Simulation summary

r2SCAN run on 4H-SiC, C-N pair (C(Si)–N(C)), 4H host, complex of charge +1 spanning the Si site (4 C atoms 1.88–1.89 Å away) and the C site (4 Si atoms 1.88–1.90 Å away) finished: Bader charge of C (mean over 2 atoms 4.0 Å from the defect's centre) = -2.73 e
HSE06 ΔSCF on r²SCAN+rVV10 geometries run on Si0.5Ge0.5(100)-(2×1), with one H on each dimer atom, surface Si atom (bonded to Si and Ge, and to 2 F of the adsorbate; level with the adsorbate-free surface's top heavy atom) beside reacted SF6 (split into F4S (with no bond to the surface) and 2 × F (on Si)), coverage 0.82 per nm² (remark: its lab check passed, but had no case like this; one random arrangement of the alloy; other products may be lower) finished: core-level Si 2p3/2 binding energy (from the vacuum level of the adsorbate-free surface, calibrated to one measured line) = 106.29 eV, core-level Si 2p3/2 binding-energy shift (relative to the substrate's own line) = 2.28 eV
r²SCAN+rVV10 run on NH-terminated TiN(111) (a full NH monolayer on the sites of the next N layer), HfCl4 adsorbed, A = 0.93 nm² per cell finished: shortest distance from the molecule's Hf to the surface's N = 2.28 Å, shortest distance from the molecule's Cl to the surface's H = 2.26 Å, elongation of the molecule's most stretched Hf-Cl bond on adsorption = 8 %, net Bader charge of the adsorbed molecule = -0.19 e
PBEsol on r²SCAN geometries run on Al1 As1 in F-43m, intrinsic SF on (111), normal strain of +3% across the plane (positive = tensile), σ_⊥ held at the resulting value and its work included (remark: not checked against measurements) finished: fault energy = 11.2 mJ/m²
LAK on r²SCAN geometries run on low-density a-InGaZnO4 (ρ = 4.75 g/cm³), O atom (bonded to 1 Ga and 2 Zn; 2.71 Å from the defect) at interstitial H (charge -1; as H on metal; nearest metals In at 1.8 Å, Ga at 2.7 Å, Zn at 2.8 Å, Ga at 3.1 Å and In at 3.3 Å) (remark: such values missed their lab check; a learned potential made the glass; usually not the lowest form at this charge; the sign means little, as η is near 1) finished: quadrupole coupling C_Q of ¹⁷O = 4.63 MHz
r²SCAN+rVV10 run on Al in place of Hf paired with a vacancy of O at the 180° domain wall on (010) in polar orthorhombic (Pca21) Hf0.5Zr0.5O2, with the tetragonal pattern reversed and the polar layers in register, which is locally Pbca, cations ordered in planes that alternate along c, charge +1, defect at (0, 0, 0) and (0.25, -0.25, -0.25) of the non-polar parent's cell, 3-fold O site, one defect per 53 Å² of wall, wall moving with oxygen crossing the cation plane (remark: not checked against measurements; a well on the path isn't counted; uncorrected for its images' field, which can attract the wall) finished: highest overall climb for the wall to pass the defect (easier direction) = 0.954 eV, highest overall climb for the wall to pass the defect (harder direction) = 1.668 eV
ωB97X-D3(BJ) run on gaseous Pd(allyl)⁻, singlet, rearranged, anion of: (allyl)palladium finished: shortest Pd-C distance = 2.043 Å
r²SCAN+rVV10 run on single In atom on freestanding pristine monolayer MoS2 in the 1H phase, at its adsorption site (remark: this method missed its lab check) finished: distance from the sheet's mid-plane = 3.73 Å
DD-PBE0 run on F on O's site in amorphous In-Ga-Zn oxide (In:Ga:Zn = 1:4:1), at an O site originally bonded to Ga at 1.90 Å, Ga at 1.90 Å, Ga at 1.92 Å (remark: a learned potential made the glass; not checked against measurements; one site in one model; may include the glass's own relaxation; includes a lasting rearrangement of the glass) finished: transition level below conduction band (+1/-1) = 0.29 eV
r2SCAN run on AuAl2 in Fm-3m, F trapped at a vacancy of Au, F next to 2 Al, including the vacancy's formation, F taken from F2 gas, removed Au referred to the pure element (remark: not checked against measurements) finished: solution energy (without zero-point energy) = -0.81 eV, solution energy (with zero-point energy) = -0.79 eV
LC-ωPBE-D3(BJ)/SMD//B3LYP-D4 run on Si-O scission by HF with HOAc (aqueous, SiO2 modeled as the cluster Si(OH)3-OSi(OH)3), 3 further explicit waters, etchant at 1 mol/L, its parts already together, a second alternative to the lowest path found, associative path (remark: this method missed its lab check) finished: Gibbs energy barrier at 25 °C (largest rise from the reactants or any minimum reached first) = 60.8 kJ/mol
r2SCAN run on N2 O1 Si2 in Cmc2_1, H atom occupying a N lattice site finished: Bader charge of the H atom (defect charge +2) = -0.75 e, Bader charge of the H atom (defect charge 0) = -0.75 e, Bader charge of the H atom (defect charge -2) = -0.59 e
harmonic transition-state theory on r²SCAN+rVV10//rev-vdW-DF2 run on the reaction Ru(chd)* + O* → Ru* + cyclo[CH(O)CH2CH2CHCHCH]* on Ru(10-15), chd: 1,3-cyclohexadiene (remark: the same calculation in rev-vdW-DF2 missed its lab check on barriers; the barrier may be too low, as DFT didn't follow the whole path; the barrier may be far too high, as the path may not begin at the reactant's lowest pose; only an estimate, as no saddle converged) finished: log10 of the forward rate constant in s⁻¹ (200 °C, per site at unit coverages) = -8.8, log10 of the forward rate constant in s⁻¹ (300 °C, per site at unit coverages) = -4.9, log10 of the forward rate constant in s⁻¹ (400 °C, per site at unit coverages) = -2.2, log10 of the backward rate constant in s⁻¹ (300 °C, per site at unit coverages) = 9.0
r²SCAN+rVV10 run on layered hexagonal (held flat) GaN with Ca on 8.33% of the cation sites and Si on 8.33% of the cation sites, stress-free, one quasi-random Ga40Ca4Si4N48 cell (remark: not checked against measurements) finished: energy relative to the wurtzite phase = 429.1 meV per formula unit
harmonic transition-state theory on optB88-vdW//rev-vdW-DF2 run on surface reaction CH3C(CH)NC(CH3)NC(CH2)CH2* + O* ⟶ CH3C(C)NC(CH3)NC(CH2)CH2* + OH* on the Cu(111) slab (remark: the same calculation in rev-vdW-DF2 missed its lab check on barriers) finished: log10 of the forward rate constant in s⁻¹ (200 °C, per site at unit coverages) = 0.2, log10 of the forward rate constant in s⁻¹ (300 °C, per site at unit coverages) = 2.5, log10 of the forward rate constant in s⁻¹ (400 °C, per site at unit coverages) = 4.1, log10 of the backward rate constant in s⁻¹ (300 °C, per site at unit coverages) = 6.2
PBEsol ΔSCF on r²SCAN geometries run on Pt/a-Al2O3/Pt junction with (111)-oriented electrodes, Al atom (bonded to 4 O at 1.75 to 1.81 Å; 5.4 Å into the amorphous Al2O3 from the electrode's outer plane) in a stack (remark: atoms' shifts narrowly missed their lab check; one small model of the interface; the shift's zero is unsure by a few tenths of an eV; the frozen core made Al's shifts 12% off in test molecules) finished: core-level Al 2p binding-energy shift (relative to the mean line 3 to 5.5 Å from the metal in the amorphous Al2O3) = 0.46 eV, initial-state part of the Al 2p shift (relative to the mean line 3 to 5.5 Å from the metal in the amorphous Al2O3) = 0.12 eV, final-state (screening) part of the Al 2p shift (relative to the mean line 3 to 5.5 Å from the metal in the amorphous Al2O3) = 0.34 eV